DFT results

PBEsol gives Ce-doped t-ZrO₂ (P42/nmc, 6.25% Ce on cation sites) (in-plane cell vectors of the polar phase's (111) plane scaled by +1% biaxial strain, own orientation of lowest energy, one special quasi-random Zr₃₀Ce₂O₆₄ cell) (remark: the same calculation in r2SCAN+rVV10 missed its lab check) a mean static permittivity (at fixed strain) of 56.8, a static permittivity normal to the film (at fixed strain, with its fourfold axis at about 55° to the film's normal) of 40.4, a lowest principal static permittivity (at fixed strain) of 20.5, a middle principal static permittivity (at fixed strain) of 53.7 and a highest principal static permittivity (at fixed strain) of 96.2.

PBEsol ΔSCF on r²SCAN+rVV10 geometries gives a C atom (in CH3Al; bonded to 3 H and Al) of the adsorbed product of the step O-H* + O-AlMe2* → (O)2AlMe* + CH4 (earlier: AlMe3 monomer binds at O-H and loses Me as CH4) on amorphous InGaZnO4 with 6.9 OH per nm² (coverage 0.86 per nm²) (remark: its lab check passed, but had no case like this; one small patch, and a learned potential made the glass; the surface is metastable, as it has a lower form; the product may have lower forms) a core-level C 1s binding energy (from the vacuum level of the adsorbate-free surface, calibrated to one measured line) of 287.97 eV.

r²SCAN+rVV10//rev-vdW-DF2 predicts that decomposition of surface-bound CN into carbon and N adatoms on Rh(111) (remark: not checked against measurements; the slab's lower magnetic state isn't used) has a reaction energy (each species adsorbed separately) of -0.58 eV.

r²SCAN ΔSCF on r²SCAN+rVV10 geometries predicts that a Cl atom (in AlCl3HHfO2; bonded to Hf; one of 2 alike) of the adsorbed product of the step Al-O-H* + HfCl4 → Al-O-HfCl3* + HCl (earlier: AlMe3 monomer binds at O-H and loses Me as CH4, then H2O replaces the grafted group's Me with OH, releasing CH4 (twice)) on α-cristobalite SiO2(101) with 4.9 single silanols per nm² (coverage 0.61 per nm²) (remark: its lab check passed, but had no case like this; the product may have lower forms) has a core-level Cl 2p3/2 binding energy (from the vacuum level of the adsorbate-free surface, calibrated to one measured line) of 204.33 eV.

HSE06 predicts that oxygen-vacancy–hydrogen complex near the interface of an amorphous HfO₂ film on amorphous InGaZnO₄ (1.1 angstroms inside the HfO₂ (amorphous) from interface 1) (remark: one site in one model) has a net spin moment (charge state +1) of 0.00 μB, a length of the H atom's shortest bond, to Hf (charge state +1) of 2.132 Å and an intrinsic atomic orbital (IAO) charge of the H atom (charge state +1) of -0.39 e.

r²SCAN+rVV10 predicts that the reaction Hf(OtBu)4 → Hf(OtBu)3* + OtBu* (Hf(OtBu)4 = tetrakis(tert-butoxo)hafnium) on bare Cu(111) (1.48 nm² cell) (remark: crowded by its periodic images) has a Bader charge of the reacting Cu atom at the transition state of 0.21 e, a Bader charge of the reacting Hf atom at the transition state of 2.44 e and a Bader charge of the reacting O atom at the transition state of -1.13 e.

B2GP-PLYP-D3(BJ)//ωB97X-D3(BJ) predicts that gaseous IrF3(NH2) (name: amidotrifluoroiridium) has an electronic energy of the doublet relative to the quartet of 0.39 eV.

transition-state theory on optB88-vdW//r²SCAN+rVV10 gives MoCl5 adsorbed on a full inhibitor layer of trimethylamine (bound by NMe3 → C3H8N* + ½ H2; 3.4 per nm²), less one molecule per cell, on bare W(110) (1.48 nm² cell) (remark: not checked against measurements; with estimated vibrations) a Arrhenius activation energy of molecular desorption (400 °C) of 4.04 eV, a log10 of the rate constant of molecular desorption in s⁻¹ (250 °C) of -20.3, a log10 of the rate constant of molecular desorption in s⁻¹ (400 °C) of -11.6 and a log10 of the rate constant of molecular desorption in s⁻¹ (550 °C) of -6.1.

PBEsol ΔSCF on r²SCAN geometries gives a Hf atom (bonded to 6 O at 1.99 to 2.33 Å and 1 N at 2.42 Å; 2.6 Å into the amorphous HfO2 from the electrode's outer plane) in a stack of metal-insulator-metal stack (amorphous HfO₂, TiN(001) electrodes) (remark: atoms' shifts narrowly missed their lab check; one small model of the interface; the stack has a lower, rebuilt form; a final state screened by an electron from the metal, up to 1 eV under the poorly screened one; the oxide's binding energies are probably too high) a difference of the Hf 4f binding energy from that of gaseous HfF4 (the solid's counted from the Fermi level, and the gas's from the vacuum level) of -8.05 eV.

HSE06 predicts that an interstitial Co atom in 4H-carborundum (P6₃mc, no. 186) (lowest-energy structure taken separately for each charge) (remark: not checked against measurements) has a change in formation energy at a hydrostatic volume change of -1.5% (charge -1, Fermi level at the valence band top) of 171 meV, a change in formation energy at a hydrostatic volume change of +1.5% (charge -1, Fermi level at the valence band top) of -162 meV, a change in formation energy at -2% biaxial strain in the (001) plane (charge -1, Fermi level at the valence band top) of 318 meV, a change in formation energy at +2% biaxial strain in the (001) plane (charge -1, Fermi level at the valence band top) of -476 meV, a change in formation energy at -1% strain under uniaxial stress along [100] (charge -1, Fermi level at the valence band top) of 9 meV and a change in formation energy at +1% strain under uniaxial stress along [100] (charge -1, Fermi level at the valence band top) of -115 meV.

scalar-relativistic r²SCAN gives an isolated neutral Ga–Hf atom pair (pair potential normalized to the Coulomb repulsion of the bare nuclei, lowest electronic state obtained) (remark: not checked against measurements; lacks spin-orbit coupling, which matters here) a screening function (1.6 Å apart) of 0.000571, a screening function (1.8 Å apart) of 0.000237, a screening function (2 Å apart) of 5.67e-05, a screening function (2.2 Å apart) of -4.9e-05 and a screening function (2.4 Å apart) of -0.000112.

rev-vdW-DF2//r²SCAN+rVV10 gives the etch step H2O2(g) → H2O (near the surface, with no covalent bond to it) + O (on a further Si and a further H), with the surface's Si-H parted (the first reaction of H2O2 near the Si-H end group's bond of (*Si)3SiH) on Si(111) with every top Si atom bearing a single H (A = 1.15 nm² per surface cell) (remark: not checked against measurements) an adsorption energy before reaction (negative if bound) of -0.17 eV and a reaction energy (from the separated reactants to the product) of -4.28 eV.

HSE06 gives C at the O position in hafnium(IV) oxide (Pca2₁, no. 29) (lowest-energy structure taken separately for each charge) (remark: the supercell may bias an open shell's anisotropy; not checked against measurements) a slope of the formation energy with tensile biaxial strain in the (001) plane (charge +1, Fermi level at the valence band top) of -291 meV/% and a slope of the formation energy with tensile strain under uniaxial stress along [100] (charge +1, Fermi level at the valence band top) of -139 meV/%.

PBEsol predicts that C solute at the (11-22)[1-100] symmetrical tilt grain boundary in hcp Ru (0.95 nm² per solute atom) (remark: the same calculation in r2SCAN missed its lab check) has a segregation energy from an interstitial site in bulk Ru (negative if bound) (most stable site) of -0.98 eV.

B3LYP-D4/C-PCM with 12 explicit outer waters gives [Pb(OH)(H₂O)₄]+ (solvent: water) (roughly square pyramidal, singlet) a mean bond length from Pb to hydroxide of 2.284 Å, a mean bond length from Pb to water of 2.663 Å, a mean number of hydrogen bonds donated to the outer waters of 8 and a mean number of hydrogen bonds accepted from the outer waters of 5.5.

PBEsol gives the band of the torsion of SiH bonded to Ge (mixed with the bend of H bonded to Ge and Si; one mode per cell) at the reacting site after the step SiH3* → SiH* + H2(g) (at two bonded surface atoms (Ge-SiH3 and Ge-H)) on H-terminated Ge(110) (apart from the reaction site) (A_cell = 1.4 nm²) (remark: not checked against measurements; the product may have lower forms) an infrared intensity (per cell, field normal to the surface) of 0.3 km/mol.